Crystal & Space group & Case & Theory & Remark & Result \\
\hline
gaseous SnCl3(OSiMe3) & - & name: trichloro(trimethylsiloxo)tin & ωB97M-V//ωB97X-D3(BJ) & - & change in the cation's energy on relaxing from the neutral's geometry -0.99 eV; change in the anion's energy on relaxing from the neutral's geometry -1.38 eV \\
CuAu-ordered GaAlAs2 & P-4m2 & Cd on Al's site, an ordered alloy & DD-RSH-CAM & this method missed its lab check & highest stable charge 0.00 e; lowest stable charge -1 e \\
(0001)-oriented α-Al$_{2}$O$_{3}$ with a hydroxylated surface (15.3 bridging OH sites/nm²) & - & band of the bend of OH bonded to two Al (mixed with the bend of OH bonded to two Al and Hf; the lower in wavenumber of 2 such; one mode per cell) at the reacting site after the step O-H* + HfCl4 → O-HfCl3* + HCl, in-plane cell area of 1.4 nm² & PBEsol & not checked against measurements; the product may have lower forms & infrared intensity (per cell, field normal to the surface) 11 km/mol \\
rutile (titanium dioxide) & - & H$_{\mathrm{i}}$ defect, using elemental reference phases for the atomic chemical potentials & rev-vdW-DF2 with HSE06 band edges & not checked against measurements & formation energy with Fermi level in mid gap -0.86 eV; most stable charge with Fermi level in mid gap 1 e \\
adsorbed antimony cluster of 2 atoms on single-layer MoS$_{2}$ & - & no reaction with the surface & PBEsol & the same calculation in r2SCAN+rVV10 missed its lab check & energy of the heaped or upright form less the flat-lying form 0.04 eV \\
amorphous InGaZnO4 (cooled at 3 K/ps) & - & O atom (bonded to 2 In and 1 Ga; 3.91 Å from the defect) at an O vacancy (charge +2; the missing O was bonded to 2 In, 1 Ga and 1 Zn; nearest metals In at 2.4 Å, In at 2.5 Å, Zn at 2.5 Å, Ga at 2.9 Å and Ga at 3.4 Å) & r2SCAN & such values missed their lab check; a learned potential made the glass & quadrupole coupling C_Q of ¹⁷O 5.62 MHz; field-gradient asymmetry η 0.20 \\
supported Ta_2 cluster on bare InP(110) & - & best structure found, including reacted configurations & HSE06+D3(BJ)//r2SCAN+rVV10 & the same calculation in r2SCAN+rVV10 missed its lab check; an atom lies within the surface; it reacts with the surface, and a lower structure may well be missing & binding energy per atom against isolated adatoms (positive if bound) 0.75 eV; binding energy per atom against free atoms (positive if bound) 6.57 eV \\
two-atom system of uncharged Co and Kr in free space & - & ΔE = E$_{pair}$ − ΣE_atom, lowest electronic state identified & scalar-relativistic PBE0 & not checked against measurements & interaction energy (1.2 Å apart) 44.12 eV; interaction energy (1.3 Å apart) 28.68 eV; interaction energy (1.4 Å apart) 18.58 eV; interaction energy (1.5 Å apart) 12.08 eV; interaction energy (1.6 Å apart) 7.911 eV; interaction energy (1.8 Å apart) 3.586 eV \\